Calculated properties

Within mBEEF, a neutral vacancy on the Ti sublattice in TiWB2 [Amm2] (28-atom cell, chemical potentials of the pure elements) (remark: doubtful: it includes the strain energy of another functional's geometry) is found to have a defect formation energy of 5.2 eV.
Within r2SCAN meta-GGA, a substitutional vanadium impurity at the Cu site in 3R beta-CuCNS [R3m] (doped with 12.5% vanadium) is found to have a cell parameter a of 3.792 Å, a c-axis length of 16.53 Å, a mean nearest-neighbor distance d_NN of the dopant site of 1.968 Å and a lattice volume change on a per-atom basis of 1.192 %.
Ca2BiF [P4/nmm] was studied in SevenNet-0 (machine-learned potential), where its frequency of the lowest Γ-point optical mode (negative values denote imaginary frequencies) equals -56.59 cm-1.
A sheet of Hf3TiS3Se5 [Pm] (2 layers) was studied in r²SCAN+D3(BJ), where its cleavage energy equals 0.4 J/m^2.
Within r²SCAN+SOC, Nb2W2Mo [Fmm2] is found to have an electronic density of states near the Fermi level (within about 0.2 eV) of 0.536 states/eV per atom.
A neutral Na self-interstitial in NaAgCl6 [P-1] (32-atom cell, chemical potentials of the pure elements) was studied in r²SCAN+D3(BJ) (remark: doubtful: it includes the strain energy of another functional's geometry), where its defect formation energy equals -3.7 eV.
Within HSE06 hybrid DFT, the (100) face of La2Sb [Pnma] (10.3 Å thick film) is found to have an electronic density of states near the Fermi level (within about 0.2 eV) of 0.866 states/eV per atom.
Ga7CuTe9 [P1] (two dopants in close proximity) was studied in HSE06 hybrid DFT (remark: doubtful: it includes the strain energy of another functional's geometry), where its pair interaction energy E_int (negative values indicate attraction) equals -3.051 eV.
Within DFT (PBEsol), a neutral vacancy on the Ni sublattice (11-fold site) in ScNi6P4 [P-6m2] (33-atom host supercell) is found to have an electronic density of states near the Fermi level (within about 0.4 eV) of 0.524 states/eV per atom.
A two-dimensional crystal of Ga4SeS3 [C2/m] (2 ML) was studied in r²SCAN+D3(BJ)-ATM, where its harmonic average of the effective mass of holes over crystal directions equals 4.365 mₑ.
Within HSE06 hybrid DFT, the (110) face of CaTiF6 [Fm-3m] (11.6 Å thick film) is found to have a calculated E_g^dir of 5.970 eV.
Within DFT (PBEsol), NaCoNi2O6 [C2/m] is found to have a Hill-averaged shear modulus G_H of 39.76 GPa, an aggregate Young's modulus Y (VRH) of 101.0 GPa, a Poisson's ratio (Voigt–Reuss–Hill average) of 0.270, a polycrystalline longitudinal sound velocity of 5.397 km s⁻¹ and an isotropic aggregate V_S of 3.030 km s⁻¹.
Within r2SCAN meta-GGA, a neutral Ni antisite on the Ti site in Ti2NiZn5 [I4/mmm] (32-atom host supercell) is found to have a mean outward displacement of first-shell atoms from the defect site of -0.043 Å and a largest displacement of a host atom of 0.100 Å.
Within r²SCAN-L, a neutral Sc-on-Pd antisite (next to 4 Ga, 3 Mg and 1 Sc) in MgScPd4Ga2 [R-3m] (32-atom cell) is found to have an electronic density of states near the Fermi level (within about 0.4 eV) of 0.486 states/eV per atom.
Within DFT (PBEsol), a neutral vacancy on the P sublattice (next to 2 Al and 2 In) in InAl7P3As5 [Cm] (48-atom host supercell) (remark: doubtful) is found to have a total spin magnetic moment of the cell of 0.257 Bohr magnetons and a maximum spin magnetic moment on a single atom of 0.025 Bohr magnetons.
Within PET-OMat-S (machine-learned potential), ScNi2Pt2Au [Imm2] is found to have a V/N of 15 Å3/atom.
Within DFT (PBEsol), Co2PdCuO [P4/mmm] is found to have a density ρ of 8.822 g/cm³, a mean nearest-neighbour (NN) spacing of 2.045 Å, a mean separation ⟨d⟩ between palladium and its 2 closest neighbors of 2.121 Å and a mean separation ⟨d⟩ between cobalt and its 2 closest neighbors of 1.836 Å.
The (10-10) surface of Hf2As [P-62m] (12.5 Å film) was studied in DFT-LDA, where its electronic density of states near the Fermi level (within about 0.2 eV) equals 0.715 states/eV per atom.
Within DFT (PBEsol), the (100) face of RbK2OsO4 [I-4m2] (15.8 Å thick film) is found to have a vacuum work function of 3.4 eV.
TaGaOBr2Cl2 [P1] was studied in rev-vdW-DF2, where its harmonic average of the effective mass of holes over crystal directions equals 0.718 mₑ and its enthalpy of mixing ΔH_mix from the C2 end members TaGaOCl4 and TaGaOBr4 equals 3.640 meV atom⁻¹.
Within HSE06 hybrid DFT, a substitutional C impurity at the P site in Na3Sr3P2Sb [P31m] (1 in every 6 substituted) is found to have a calculated energy gap between occupied and unoccupied states of 0.836 eV, a total spin magnetic moment of the cell of 1 Bohr magnetons and a maximum spin magnetic moment on a single atom of 0.388 Bohr magnetons.
Pb substituting for In (site 3 of 4) in LaY2In9 [P4/mmm] (1 in 18) was studied in r2SCAN meta-GGA, where its electronic density of states near the Fermi level (within about 0.4 eV) equals 0.432 states/eV per atom.
Within TM, a (100) slab of Ru4Ni3 (roughly 8 Å in thickness, corresponding to a {221} face of the cubic parent) is found to have a vacuum work function of 4.7 eV.
Within HSE06 hybrid DFT, a substitutional Sb impurity at the As site in half-Heusler TiIrAs (1 in every 16 substituted) is found to have a calculated largest eigenvalue gap in the neighborhood of the Fermi level of 1.572 eV and a calculated energy gap between occupied and unoccupied states of 1.572 eV.